DFT results

zinc-blende SiGe in F-43m, interstitial Si, an ordered alloy, charge +1, spin 1/2, about C1 symmetry, nucleus: Ge with 3 Si at 2.37 to 2.44 Å and 1 Ge at 2.49 Å, 3.5 Å from the atom with the most spin / PBEsol on HSE06 geometries (remark: this charge is never the stable one; sensitive to the k-mesh; the isotropic part lacks core polarization) / isotropic ⁷³Ge hyperfine coupling a -13.3 MHz / axial ⁷³Ge hyperfine coupling b (A∥ = a + 2b) -3.43 MHz
alpha-quartz GeO2, germanium vacancy, charge -3, spin 1/2, about C1 symmetry, nucleus: Ge with 4 O at 1.73 to 1.77 Å, 1.77 Å from the atom with the most spin / DD-PBE0 on HSE06 geometries (remark: this charge is never the stable one; the isotropic part lacks core polarization) / isotropic ⁷³Ge hyperfine coupling a 27.9 MHz / axial ⁷³Ge hyperfine coupling b (A∥ = a + 2b) 0.57 MHz
Ge, vacancy paired with boron on a lattice site, at the measured lattice, charge 0, spin 1/2, about Cs symmetry, nucleus: Ge with 4 Ge at 2.44 to 2.47 Å, 4.11 Å from the atom with the most spin, mean of 2 alike / r2SCAN on HSE06 geometries (remark: sensitive to the k-mesh; rough, as it's sensitive to the k-mesh; the isotropic part lacks core polarization) / isotropic ⁷³Ge hyperfine coupling a -15.6 MHz / axial ⁷³Ge hyperfine coupling b (A∥ = a + 2b) -2.11 MHz
α-quartz SiO2 in P3_221, #154, substitutional germanium on the silicon site paired with substitutional carbon on the oxygen site, charge 0, spin 1, about C1 symmetry, nucleus: Ge with 3 O at 1.73 to 1.74 Å and 1 C at 1.85 Å, part of the defect, 1.85 Å from the atom with the most spin / DD-PBE0 on HSE06 geometries (remark: the isotropic part lacks core polarization) / isotropic ⁷³Ge hyperfine coupling a 16.7 MHz / axial ⁷³Ge hyperfine coupling b (A∥ = a + 2b) 1.03 MHz
sapphire (Al2O3), oxygen vacancy paired with substitutional germanium on the aluminum site, charge 0, spin 1/2, about C1 symmetry, nucleus: Ge with 3 O at 1.95 to 2.20 Å, part of the defect and with the most spin / DD-PBE0 on HSE06 geometries (remark: the isotropic part lacks core polarization) / isotropic ⁷³Ge hyperfine coupling a -858 MHz / axial ⁷³Ge hyperfine coupling b (A∥ = a + 2b) -5.34 MHz